Simulation summary

* beta-Si3N4 [P63/m], C on Si's site next to C on Si's site, net spin 1 μB at charge +1 and 0 μB at charge 0, in a metastable form at charge 0: HSE06 (remark: the pair isn't bound at some charges) transition level ε(+/0) measured from the VBM 1.43 eV, donor ionization energy (+/0) 4.33 eV
* alpha-Al2O3, Y–vacancy complex (Y_Al–v_O), total magnetic moment 1 μB for q = +1 and 0 μB for q = 0: HISS (remark: such values missed their lab check) full width at half maximum of the emission band at 0 K for electron capture at charge +1 0.76 eV, PL FWHM (0 K, hole capture, initial charge 0) 0.79 eV
* zinc-blende InP, Si–vacancy complex (Si_In–v_P), charge 0, atom: In with 3 P at 2.61 to 2.68 Å and 1 In at 3.04 Å, 2.0 Å from the defect: r2SCAN (remark: the vacancy's electrons may be shared out unevenly) net Bader charge on In in the ground state 0.60 e, Δq_Bader(In) relative to the pristine bulk -0.22 e
* SiMe3(NMe2) adsorbed on bare anatase TiO2(001), adsorbed without dissociation, 0.78/nm²: ωB97M-V//r²SCAN+rVV10 (remark: not checked against measurements; the clean slab may have lower forms; the real surface's reconstruction is left out) ΔE_ads (negative means binding) -2.14 eV
* aqueous cleavage of the Si-C bond of Si(OH)3-CF3 (a cluster model of a low-k film, as made or after a plasma) by HF2⁻, 3 additional explicit H₂O, etchant at 1 mol L⁻¹, associative reaction path: ωB97M-V/C-PCM//B3LYP-D4 (remark: this method missed its lab check) G_rel of the reactant complex (RC) at 25 °C, with the infinitely separated reactants set to zero 0.8 kJ/mol, G(TS1) − G(separated reactants) for Si–F bond formation with H transfer at 25 °C 12.4 kJ/mol, Gibbs free energy of the intermediate (adduct) relative to the separated reactants at 25 °C -8.9 kJ/mol, ΔG of TS2 vs. separated reactants (Si–C cleavage + H transfer, 25 °C) 51.9 kJ/mol, ΔG(separated reactants → product complex) at 25 °C -110.2 kJ/mol
* protonolysis channel of the gas-phase Al(CH3)2Cl + HN(CH3)2 reaction leading to Al(N(CH3)2)(CH3)Cl + CH4: transition-state theory with Eckart tunneling on PW6B95-D3(BJ)//ωB97X-D3(BJ) (remark: the same calculation in ωB97M-V missed its lab check on rates) log10(k∞/cm³ molecule⁻¹ s⁻¹) at 100 °C -16.3, log10(k∞/cm³ molecule⁻¹ s⁻¹) at 200 °C -16.0, log10(k∞/cm³ molecule⁻¹ s⁻¹) at 300 °C -15.7, log10(k∞/cm³ molecule⁻¹ s⁻¹) at 400 °C -15.5
* a-GaZnO (Ga:Zn = 1:5), O atom (bonded to 4 Zn at 1.93 to 2.08 Å), no defects, quench #3: r2SCAN (remark: such values missed their lab check; a learned potential made the glass) ¹⁷O C_Q 2.20 MHz, quadrupolar asymmetry parameter ηQ 0.66
* a regular Si-O bond near the interface of SiO2 on Si(001), 0.5 Å into the Si from interface 1, total charge 0, reaction: Si-O + H2 → Si-H + H-O: RPBE (remark: one path at one site in one model; not checked against measurements) relative energy of the initial state (zero: separated neutral site and H2 gas molecule) 0.41 eV, saddle-point energy relative to the neutral site and H2 at infinite separation 2.37 eV, ΔEFS vs. neutral site + H2(g) 1.39 eV
* OH/H-terminated Si0.5Ge0.5(100) (OH on Si and H on Ge of each dimer, alternating sides along the row), Cl atom (bonded to B; one of 3 alike) of intact adsorbed BCl3, θ = 0.82 nm⁻²: r²SCAN+rVV10 (remark: one random arrangement of the alloy) d_Cl-B 1.84 Å, perpendicular height above the outermost heavy atom of the adsorbate-free substrate 0.3 Å
* bare Ta(110), surface Ta atom (bonded to H and 10 Ta; level with the adsorbate-free surface's top heavy atom; one of 5 alike) beside reacted Si2H6 (split into H2Si2 (on Ta) and 4 × H (on Ta)), coverage 0.81 per nm²: RPBE ΔSCF on r²SCAN+rVV10 geometries (remark: its lab check passed, but had no case like this; other products may be lower) binding energy of the Ta 4f7/2 photoemission line (zero at the Fermi level, calibrated using one measured line) 21.87 eV, XPS chemical shift of Ta 4f7/2 from the substrate component 0.31 eV
* α-Ge, C–H complex (C_Ge–H_i), at the measured lattice, charge 0, spin 1/2, about C3v symmetry, nucleus: H with 1 C at 1.11 Å, part of the defect, 2.17 Å from the atom with the most spin: r²SCAN on HSE06 geometries ¹H Fermi contact coupling -25.2 MHz, electron–nuclear dipolar coupling A_dip of ¹H (A∥ = A_iso + 2A_dip) 19.0 MHz, Voronoi atomic spin population ρ 0.130 electrons
* HfSiO4 [#141], N–H complex (N_O–H_i), lowest-energy configuration for each charge state: DD-r²SCAN (remark: not checked against measurements) transition level ε(2+/0) measured from the VBM 1.79 eV, ∂(ε(+2/0) − E_VBM)/∂P -4 meV/GPa, pressure coefficient of the depth of the (+2/0) charge transition level below the conduction band edge 28 meV/GPa
* the reaction IrCl(CO)3* + B* → Ir(CO)3* + BCl* on Ir(111) precovered with 21.3 B per nm², 1.03 nm² cell: RPBE//rev-vdW-DF2 (remark: the search may have missed a lower arrangement of the layer) difference in gas-referenced transition-state energy between the covered and clean surfaces (covered − clean) 1.44 eV
* V_P-F complex near the interface of coherently strained In0.5Ga0.5As on InP(001), depth in InP = 2.3 Å, relative to interface 1: HSE06 (remark: one site in one model; one charge is only metastable; includes a wider rearrangement of the stack; this method missed its lab check) +1/0 trap level above the In0.5Ga0.5As valence band edge -0.02 eV
* zinc-blende CdTe, Ge atom occupying a Cd lattice site (Ge_Cd), total magnetic moment 0 μB for q = +2 and 1 μB for q = +1: r2SCAN (remark: this method missed its lab check) transition level ε(2+/+) measured from the VBM 0.23 eV, transition level ε(2+/+) measured down from the CBM 0.94 eV
* a-InZnO (In:Zn = 2:1), O atom (bonded to 3 In and 1 Zn at 2.11 to 2.39 Å), no defects, quench #7: r2SCAN (remark: such values missed their lab check; a learned potential made the glass) ¹⁷O C_Q 2.92 MHz, quadrupolar asymmetry parameter ηQ 0.64